With MS-B86bl, we obtain for BiSc2Se [R-3m, #166] a density of states within about 0.2 eV of the Fermi level of 0.498 states/eV per atom and a mean Fermi velocity of 4.579 10⁵ m/s.
With rMS-RPBEl, we obtain for FeCoScGe2 [I-4m2, #119] (-2.25% (001) biaxial strain) a density of states within about 0.2 eV of the Fermi level of 0.584 states/eV per atom, an energy relative to the unstrained cell of 11.81 meV/atom and a mean in-plane stress, positive in tension of -5.544 GPa.
With r²SCAN, we obtain for L12 Pd3V (+0.8% (111) biaxial strain) (remark: not the ground state) a density of states within about 0.2 eV of the Fermi level of 0.876 states/eV per atom, a mean Fermi velocity of 2.935 10⁵ m/s, a spin polarisation near the Fermi level of 58.55 %, a largest spin moment on one atom of 1.740 μB, an energy relative to the unstrained cell of 2.264 meV/atom and a mean in-plane stress, positive in tension of 2.796 GPa.
With HSE, we obtain for Si3C2 [Cm, #8] ((001) biaxial strain, ε_∥ = +1.6%, ε_⊥ = 0) a density of states within about 0.2 eV of the Fermi level of 0.110 states/eV per atom, an energy relative to the unstrained cell of 7.175 meV/atom and a mean in-plane stress, positive in tension of 5.916 GPa.
Calculations on GaTiSi [Cmcm, #63] (pressure: 12 GPa) with HISS yield a density of states within about 0.2 eV of the Fermi level of 0.279 states/eV per atom.
Calculations on GaZnNi [Pmmm, #47] with LDA yield a density of states within about 0.2 eV of the Fermi level of 0.365 states/eV per atom and a mean Fermi velocity of 7.300 10⁵ m/s.
Calculations on Pd5MgP [P4/mmm, #123] with LAK yield a density of states within about 0.2 eV of the Fermi level of 0.273 states/eV per atom.
Calculations on MoTi3Si2 [P-3m1, #164] with rev-vdW-DF2 yield a density of states within about 0.2 eV of the Fermi level of 0.731 states/eV per atom.
Calculations on GaMn [P213, #198] (pressure: 15 GPa) with SOGGA yield a density of states within about 0.2 eV of the Fermi level of 0.796 states/eV per atom, a spin polarisation near the Fermi level of -13.64 % and a largest spin moment on one atom of 1.666 μB.
With MS0, we obtain for Al2BaAs2 [R-3m, #166] (in the BaGa2As2 lattice) a density of states within about 0.2 eV of the Fermi level of 0.047 states/eV per atom.
With r2SCAN+rVV10, we obtain for ZnNbSc2 [P4/mmm, #123] a density of states within about 0.2 eV of the Fermi level of 0.768 states/eV per atom and a mean Fermi velocity of 3.339 10⁵ m/s.
Calculations on CoPdO2 delafossite (+2.4% (0001) biaxial strain) with HSE yield a density of states within about 0.2 eV of the Fermi level of 0.079 states/eV per atom, an energy relative to the unstrained cell of 15.06 meV/atom and a mean in-plane stress, positive in tension of 9.472 GPa.
Calculations on PtPdSb [F-43m, #216] with HSE yield a density of states within about 0.2 eV of the Fermi level of 0.454 states/eV per atom, a mean Fermi velocity of 9.541 10⁵ m/s, an elastic constant C11 of 145.2 GPa, an elastic constant C12 of 145.6 GPa and an elastic constant C44 of -9.79 GPa.
Calculations on C3Ge3Si2 [Pmm2, #25] with optPBE-vdW yield a density of states within about 0.2 eV of the Fermi level of 0.132 states/eV per atom.
With WC, we obtain for Si3C [Imm2] a density of states within about 0.2 eV of the Fermi level of 0.128 states/eV per atom.
With LDA, we obtain for ScGeTe [P4/nmm] a density of states within about 0.2 eV of the Fermi level of 0.475 states/eV per atom.